Simulation summary

Crystal  Space group  System  Theory  Remark  Work function [eV]
ZnCuSrGe2  -  (100) surface slab, ca. 9 Å thick, in the ordered crystal's own setting, outermost Zn sites occupied by Ag  PBEsol  -  3.8
Mo3W4  C2/m, monoclinic  (001) surface, thickness t = 15.6 Å  PBEsol  -  4.2
NbZr3N4  R-3m, rhombohedral  (11-20) surface, thickness t = 6.4 Å  r²SCAN  -  2.9
TiMnSe4  C2/m  sheet, 1 layer  vdW-DF  -  5.4
AgPt  R-3m, rhombohedral  (10-11) surface, thickness t = 4.8 Å  HSE06  -  5.1
Sc6SiTe5  C2/m, monoclinic  (010) surface, thickness t = 12.2 Å  r²SCAN  -  3.4
Zn3YMg3  P6_3/m, hexagonal  (0001) surface, thickness t = 6.8 Å  LDA  -  4.0
Al2FeMn  -  (110) surface slab, about 8 Å thick, with ruthenium in place of the outermost iron  r²SCAN  doubtful  4.5
Al5IrFe4  -  (110) surface slab, ≈8-Å-thick layer  HSE06  doubtful  4.7
MgV5Ru6  -  (001) film, about 13 Å thick ({110} on the underlying cubic axes), with Ni for the outermost Ru  PBEsol  -  4.4
AgRhSr4  -  (010) surface slab, ca. 14 Å thick, in the ordered crystal's own setting, outermost Sr sites occupied by La  vdW-DF-C09  -  2.0
NpSe  Fm-3m  (110) surface, 10.1 Å film  LDA  -  3.2
IrIn2O6  Pnnm  (001) surface, 17.4 Å film  HSE06  -  5.2
VHf2S4Te2  C2/m, monoclinic  2D sheet, 2L  r2SCAN+D3(BJ)  -  5.7
SnNiCuAg  P2_1/m, monoclinic  (010) surface, thickness t = 8.6 Å  LDA  -  4.7
marcasite-type OsTe2  -  (010) surface, thickness t = 9.6 Å  LDA  -  5.0
Mn2YGeSi  -  (100) surface slab, about 8 Å thick, with iron in place of the outermost manganese  HSE06  doubtful  4.0
Al5PdCo4  P4/mmm, tetragonal  (110) surface, thickness t = 7.9 Å  BEEF-vdW  -  5.0
GaFeMn2  Fm-3m, cubic  (110) surface, thickness t = 4.1 Å  SOGGA  -  4.6
ScRhAu2  I-4m2  (100) surface, 4.0 Å film  BLYP  -  3.5
AgMg3Sr4  P4/mmm, tetragonal  (110) surface, thickness t = 8.6 Å  PBEsol  -  2.8
AlSc2Y2N5  C2/m, monoclinic  (100) surface, thickness t = 14.1 Å  LDA  -  3.2
Zn2InAl2  -  (100) film, about 10 Å thick (on the ordered crystal's own axes), with Tl for the outermost In  HSE06  -  4.3
damiaoite (In2Pt)  -  (311) surface, thickness t = 3.8 Å  r2SCAN+SOC  -  3.9
GaIr2YSi  P4/nmm, tetragonal  (100) surface, thickness t = 10.2 Å  r2SCAN+SOC  -  4.2
Sc2Zr3N4  P-3m1  (10-10) surface, 11.1 Å film  HISS  -  3.5
IrRh  Pmmn  (110) surface, 8.8 Å film  PBEsol  -  5.5
Y8ZnAl2  C2/m  (010) surface, 7.6 Å film  r2SCAN+SOC  -  3.3
Ca3Mg3In2  P-62m  (10-10) surface, 20.8 Å film  r²SCAN  -  3.2
BiAu2Pd2  -  (100) surface slab, ca. 14 Å thick, in the ordered crystal's own setting, outermost Au sites occupied by Pt  HSE06  doubtful: the cells may differ in a second way, such as a distortion that only some of them made, so their differences needn't come from the stated change  4.5
Ni8Nb  -  (100) surface slab, approx. thickness: 11 Å, orientation: {110} (parent cubic basis)  r²SCAN  doubtful  4.7
Ni2Zr2Sb  -  (100) surface slab, ca. 10 Å thick, in the ordered crystal's own setting, outermost Ni sites occupied by Au  PBEsol  -  4.2